First-principles data

Calculations on the (110) surface of Rb4HfTe4 (space group I-42m) (15.7 Å film) with PBEsol yield a CBM depth below vacuum of 1.96 eV.

With LDA, we obtain for Hf5W (space group Cmmm) an atomic volume of 19.8 Å^3/atom.

With r²SCAN, we obtain for KMnCl3 (space group P4/mbm, tetragonal) (remark: not the ground state) a largest atomic spin magnetic moment of 4.554 μ_B. In experiments on KMnCl3 (β, Pnma), the ordered moment is 3.78 μB (for Mn, spiral magnetic structure).

With HSE06, we obtain for the point defect V_Hf^{0} in HfZrW2C4 (space group C2/m, monoclinic) (calculated in a cell of 32 atoms) an electronic DOS in a window of about ±0.4 eV centered on the Fermi energy of 0.136 states/eV per atom.

With r²SCAN+SOC, we obtain for the (100) face of CaYAgS3 (space group P21/m, monoclinic) (21.9 Å thin film) a CBM depth below vacuum of 4.53 eV.

Calculations on SnZrO3 (space group P4mm, tetragonal) with TASK yield a computed energy gap of 2.44 eV.

Calculations on Fe2Ga2S5 (space group P-3m1) with rVV10 (remark: not the ground state) yield an electronic DOS in a window of about ±0.2 eV centered on the Fermi energy of 0.840 states/eV per atom, a spin polarization near the Fermi level of -63.12 % and a largest atomic spin magnetic moment of 3.205 μ_B.

With HSE06, we obtain for the point defect Cu_Rh (site 2 of 2) in HfRh6Sb (space group P4/mmm, tetragonal) (substitution level 1/24) an electronic DOS in a window of about ±0.4 eV centered on the Fermi energy of 0.469 states/eV per atom.

Calculations on the point defect V_As^{0} (site 1 of 3) in In5AlAs3Sb3 (space group Pm, monoclinic) (24-atom host supercell, chemical potentials taken from the elemental phases) with r²SCAN yield a formation energy of 2.44 eV.

With HSE06, we obtain for the (100) face of ordered In0.2Al0.8Sb (space group I-4, tetragonal) (14.8 Å thin film) a CBM depth below vacuum of 4.25 eV.

With r²SCAN, we obtain for Au5Ag (space group Cmmm) a unit-cell edge length a of 4.162 Å, a length of lattice vector b of 12.58 Å and a c-axis length of 4.006 Å.

Calculations on the point defect Ag_Zn^{0} (site 2 of 4) in AgZn7Ga4 (space group P-3m1, trigonal) (calculated in a cell of 48 atoms) with HSE12s yield an electronic DOS in a window of about ±0.4 eV centered on the Fermi energy of 0.286 states/eV per atom.

Calculations on the (110) face of Ta3Ru2Al (space group P4/mmm, tetragonal) (8.4 Å thin film) with vdW-DF-C09 yield an electronic DOS in a window of about ±0.2 eV centered on the Fermi energy of 0.602 states/eV per atom.

Calculations on the (11-20) face of Mg2CdZnTe4 (space group R3m, rhombohedral) (6.7 Å thin film) with HSE06 yield a computed min. direct gap of 2.805 eV.

With PBEsol+DMFT, we obtain for infinite-layer SrCuO2 (space group P4/mmm, tetragonal) a largest local d moment surviving at long times in the paramagnet of 0.165 μ_B and a largest instantaneous d-electron local moment of 0.749 μ_B.

Calculations on the point defect V_Al^{0} (next to 4 Ni) in NiAg2Al4 (space group I4mm, tetragonal) (calculated in a cell of 35 atoms) with r²SCAN yield a mean outward displacement of first-shell atoms from the defect site of 0.003 Å and a maximum atomic displacement in the host lattice of 0.096 Å.

With HSE06, we obtain for a sheet of Pt3SSe2Te3 (space group Cm) (1 layer) (remark: doubtful: it includes the strain energy of another functional's geometry) an E_f of -0.44 eV/atom.

With optB88-vdW, we obtain for ordered Ga0.4Al0.6P (space group I-4m2, tetragonal) a computed widest gap in the density of states around E_F of 1.627 eV and a computed gap between the highest occupied and lowest unoccupied levels of 1.627 eV.

Calculations on Rh8CoNi (space group P2/m) with HSE06 yield an electronic DOS in a window of about ±0.4 eV centered on the Fermi energy of 0.748 states/eV per atom, a spin polarization near the Fermi level of -0.98 % and a largest atomic spin magnetic moment of 2.468 μ_B.

Calculations on ScInBiO2 (space group I4mm) with r²SCAN yield an electronic DOS in a window of about ±0.4 eV centered on the Fermi energy of 0.194 states/eV per atom and an excess enthalpy over a mechanical mixture of I4/mmm Sc2BiO2 and I4/mmm In2BiO2 of 4.471 meV/atom.

Calculations on the point defect Ca_Mg in MgIr2In (space group Fm-3m, cubic) (substitution level 1/8) with r²SCAN yield a substitution energy of 0.78 eV.

With PBEsol, we obtain for the point defect As_O (site 3 of 3) in ZrSi2O6 (space group C2/c, monoclinic) (substitution level 1/24) a substitution energy of 6.83 eV.

With PBEsol, we obtain for Al substituting for Co in Ta4RhCo (space group P4/mcc) (1 in 4) a substitution energy of 0.97 eV.

With r²SCAN+D3(BJ), we obtain for the point defect La_Ti in 1T-TiS2 (space group P-3m1, trigonal) (substitution level 1/9) a substitution energy of 0.62 eV.